Computed values

Crystal; Symmetry; Functional; Remark; Highest-frequency Γ mode without LO–TO splitting [cm-1]
GeAsTe3; P-31m; r2SCAN+rVV10; without LO-TO splitting; 300
hexagonal ordered Ba0.25Ca0.75S; P63/mmc; r2SCAN+rVV10; without LO-TO splitting; 335
syngenite (K2Ca(SO4)2·H2O); -; r2SCAN meta-GGA; without LO-TO splitting; 3466
rhombohedral AgAsF6 (silver hexafluoroarsenate); R-3; r2SCAN meta-GGA; without LO-TO splitting; 667
tetragonal CrFeMgO4; P4122; r2SCAN+U; without LO-TO splitting; 671
Sr3Ge2As4; P21/c; r2SCAN+rVV10; without LO-TO splitting; 281
hexagonal Al5Mo; P6322; r2SCAN meta-GGA; without LO-TO splitting; 420
AgAs2O6; C2/m; r2SCAN meta-GGA; "has imaginary modes; without LO-TO splitting"; 745